First-principles data

Si on Sn's site in free-standing monolayer SnO | HSE06 (remark: the same atoms are lower as another defect; a lower bound, as the guest's own compounds aren't counted; not checked against measurements) | neutral defect formation energy (Sn-rich, Si from diamond-structure Si) -0.96 eV | neutral defect formation energy (O-rich, Si from diamond-structure Si) -3.31 eV
cluster of 2 Ti atoms on adsorbate-free Si(100) in the p(2×2) buckled-dimer reconstruction, lowest-energy structure found, unreacted with the surface | PBEsol (remark: the same calculation in r2SCAN+rVV10 missed its lab check; may include a change of the surface itself; an atom lies within the surface; the intact adatom is only metastable; rests on an intact structure that is metastable against reacting with the surface; the flat form isn't level) | energy gain per atom on clustering of isolated adatoms (positive if clustering is favourable) -0.48 eV | adatom detachment energy (one atom, final state an isolated adatom) -0.95 eV
monoclinic hafnium(IV) oxide, defect pair of Ca at the Hf position and F in an interstitial position, overall spin moment 1 μB when the defect charge is -2, 0 μB when it is -3, metastable arrangement when it is -2 | HSE06 (remark: one charge is never the lowest (negative U)) | (-2/-3) thermodynamic transition level above the valence band edge 1.84 eV | (-2/-3) thermodynamic transition level below the conduction band edge 3.88 eV
substitutional vanadium on an zirconium site in a-Cu50Zr50, average over sites | PBEsol on r2SCAN geometries (remark: not checked against measurements; a learned potential made the glass; only 1 site gave a value; sites were chosen for an easy hop of the host's atom) | vacancy binding energy, Eb, with a neighbouring Zr vacancy (positive if attractive) -0.37 eV | energy barrier for hopping into an adjacent Zr vacancy 0.69 eV
titanium monosilicide (Pnma, #62), vacancy-mediated migration of Ag, on the Ti site, paired with a V_Ti, axes b < c < a | r²SCAN (remark: not checked against measurements) | vacancy–solute binding energy, positive for attraction 0.41 eV
N2H4* on Ir(100) | RPBE//rev-vdW-DF2 (remark: the same calculation in rev-vdW-DF2 missed its lab check) | adsorption energy, with more negative values meaning stronger binding -1.03 eV | formation energy ΔEf with respect to gaseous NH3 and H2 0.98 eV
ordered Hf0.5Zr0.5O2 (Pc, #7), defect pair of Sc at the Hf position and the O vacancy, polar o-phase, (001) planes stacked Hf/Zr/Hf/Zr, q = +1, O site with 2 × d(Hf–O) of 2.04–2.13 Å and 1 × d(Zr–O) of 2.17 Å | r²SCAN (remark: such values missed their lab check, which had only other elements; the frozen core may make Hf's shifts 10 to 20% too large) | defect-induced change in the 4f binding energy of one hafnium atom 3.2 Å from the center of the defect (initial-state model, relative to the perfect crystal) 0.08 eV
H-terminated Ge(111) (one H per surface Ge atom), etch step (*Ge)GeH3 + H2O(g) → *GeH + GeH3(OH)(g) (H2O breaking the last Ge-Ge back bond), periodic slab with a lateral area of 1.25 nm² | r2SCAN+rVV10 (remark: its k-points omit Γ, so the gap may be too wide) | slab valence band maximum (VBM) including surface states, relative to vacuum, before reaction -4.68 eV | pre-reaction lowest unoccupied energy level of the slab with respect to vacuum -3.19 eV | E_HOMO of the reacted slab (E_vac = 0, any gas product removed) -4.69 eV
second transition state in the aqueous cleavage of the Ga-O bond of Ga(OH)2(H2O)-OZn(OH)(H2O)2 (a cluster model of an oxide of In, Ga, Zn or Sn, such as IGZO or ITO) by HF with H3O⁺, 3 further explicit waters, etchant at 1 mol/L, its parts already together, a path on which the metal first binds the new group; at this point: Ga-O breaks and 2 H transfers | ωB97M-V/SMD//B3LYP-D4 | Ga–O(leaving group) Wiberg bond index 0.32 | IAO atomic charge at the Ga centre 1.35 e | IAO partial charge of the leaving oxygen atom -0.86 e
P21/c monoclinic phase of Hf0.75Zr0.25O2 with Mg dopants at 6.25% of cation sites and charge-neutralizing O vacancies at 3.12% of sites, fully relaxed, single Hf23Zr7Mg2O62 SQS | r²SCAN (remark: not checked against measurements) | energy relative to the polar o-phase (Pca2_1) -60.4 meV per formula unit
bare Pt(111), ordered monolayer of the alkyne C10H18 (R-C≡CH → RCC* + ½ H2, R = octyl) | r2SCAN+rVV10 on rev-vdW-DF2 geometries (remark: this kind of calculation missed its lab check) | surface coverage that minimizes the energy per molecule (out of 3.75, 4.28 and 5) 3.75 molecules/nm²
nitrogen substituting for oxygen near the interface of amorphous HfO2 on amorphous InGaZn4O7, 0.2 Å into the amorphous InGaZn4O7 from interface 2, at a site bonded to 2 Hf + 1 Zn, Fermi level at the VBM of amorphous InGaZn4O7, against N2 molecules and O2 molecules | HISS (remark: one site in one model; includes a wider rearrangement of the stack; not converged with the cell's size; not checked against measurements) | formation energy (q = +4) -6.07 eV | formation energy (q = +3) -3.49 eV
trimolybdenum silicide (Pm-3n, #223), freestanding (110) thin film (t = 1.12 nm), 13-layer slab, Si-terminated on both sides | RPBE on rescaled r2SCAN geometries | density of states at the Fermi level 0.537 states/(eV atom)
the aqueous cleavage of the Ge-Si bond of GeH(SiH3)(OH)-SiH3 (a cluster model of SiGe) by acid hydrolysis with H3O⁺, 3 further explicit waters, etchant at 1 mol/L, an alternative to the lowest path found, dissociative path | PBE0-D3(BJ)/SMD//B3LYP-D4 (remark: this method missed its lab check; rough, as a constrained structure stands in for a saddle; probably too high, as the hydronium must stay beside the bond; ωB97M-V's barriers for Ge and SiGe are far above those from measured etch rates) | effective activation Gibbs energy at 25 °C (maximum rise above the lowest preceding minimum, reactants included) 191.0 kJ/mol
W(s) formation from WO2Cl2(g) and 3 HCOOH(g) with 3 CO2(g), 2 HCl(g) and 2 H2O(g) as by-products | optB88-vdW//rev-vdW-DF2 (remark: this method missed its lab check, putting depositions too far uphill) | ZPE-uncorrected reaction energy (electronic energies only) 1.05 eV | reaction free energy ΔG(T = 200 °C, pi = 1 bar for each gas) -0.87 eV | reaction free energy ΔG(T = 300 °C, pi = 1 bar for each gas) -1.23 eV | reaction free energy ΔG(T = 400 °C, pi = 1 bar for each gas) -1.59 eV
bulk crystalline La2O3 (P-3m1), etch reaction 1/2 La2O3(s) + 3 HCl(g) + 2 NH3(g) → LaCl3(NH3)2(g) + 1.5 H2O(g) | ωB97M-V//r2SCAN+rVV10 (remark: only r2SCAN+rVV10 has a lab check's verdict) | energy of the overall reaction per atom removed -1.70 eV
clean Si0.5Ge0.5(100)-p(2×2) with buckled dimers, surface Ge atom (bonded to 2 Ge and Si, and to W of the adsorbate; 0.5 Å below the adsorbate-free surface's top heavy atom) beside reacted WF6 (split into F5W (on Ge and Si) and F (on Si)), coverage 0.82 × 10¹⁴ cm⁻² | PBEsol ΔSCF on r2SCAN+rVV10 geometries (remark: its lab check passed, but had no case like this; one random arrangement of the alloy; a 3p hole stands in for the 3d one; other products may be lower; less sure, as electrons probably drifted into a level that the hole pulls down) | Ge 3d5/2 core-level binding energy (CLBE, from the surface's pre-adsorption vacuum level, aligned to one measured peak) 34.08 eV | ΔBE(Ge 3d5/2) vs. the substrate peak 0.15 eV
O vacancy near the interface of a-SiO2 on ML MoS2, 8.0 Å into the amorphous SiO2 from interface 1, total charge 0, reaction: Si-Si + H2O → Si-OH + H-Si | HSE06+D3(BJ) (remark: one path at one site in one model; may include a change elsewhere in the stack; not checked against measurements) | initial-state energy relative to the isolated neutral site and gas-phase H2O 0.07 eV | ETS − E(site⁰) − E(H2O, gas) 0.99 eV | final-state energy on the reaction path, measured from the unreacted neutral site and isolated H2O -1.97 eV
(101) surface of α-cristobalite SiO2 with a single-silanol density of 4.9 nm⁻², Cl atom (in C6H18BiClSbSi2; bonded to Bi; accepting an H bond from O) of the adsorbed product of the step O-BiCl2* + Sb(SiMe3)3 → O-BiCl(Sb(SiMe3)2)* + SiMe3Cl (earlier: BiCl3 binds at O-H and loses Cl as HCl), coverage 0.61 × 10¹⁴ cm⁻² | HSE06 ΔSCF on r2SCAN+rVV10 geometries (remark: not checked against measurements; the product may have lower forms; less sure, as electrons probably drifted into a level that the hole pulls down) | ΔBE(Cl 2p3/2) vs. Cl bonded to Bi in BiCl3(g) -1.40 eV
gaseous IrF5, name: iridium pentafluoride | G0W0@ωB97X-D3(BJ)//ωB97X-D3(BJ) (remark: not checked against measurements) | binding energy of occupied level 19, counted from the highest, with levels of like energy grouped 36.3 eV | binding energy of occupied level 20, counted from the highest, with levels of like energy grouped 37.0 eV | binding energy of occupied level 21, counted from the highest, with levels of like energy grouped 38.0 eV
gas-phase ion-pair formation e⁻ + Te(tBu)Cl → TeCl⁻ + tBu⁺ + e⁻ | PBE0-D3(BJ)//ωB97X-D3(BJ) (remark: not checked against measurements) | thermochemical threshold at 0 K 6.47 eV
fluorinated anatase TiO2(101) (10.3 F nm⁻²), reaction Ti* + 4 F* + 3 H2(g) → Ti vacancy + TiH3F(g) + 3 HF(g) at a top Ti atom (originally bonded to 4 O and 2 F), lateral cell area of 1.16 nm² | ωB97M-V//r2SCAN+rVV10 (remark: r2SCAN+rVV10 missed its lab check on which materials etch) | energy of the overall reaction per atom removed 9.68 eV
amorphous form of Ga2O3, O atom (bonded to 3 Ga at 1.91 to 2.03 Å), quenched, defect-free, sample ID 7 | r²SCAN (remark: such values missed their lab check; a learned potential made the glass) | ¹⁷O quadrupolar coupling constant C_Q 3.20 MHz | quadrupolar asymmetry parameter ηQ 0.47
hexagonal boron nitride, B-on-N antisite defect, μ_tot(q = 0) = 0 μB, μ_tot(q = -1) = 1 μB | HSE06 | mass-weighted atomic displacement between the relaxed 0 and -1 charge states 1.05 amu^½ Å | peak atomic displacement for the 0/-1 charge-state pair 0.17 Å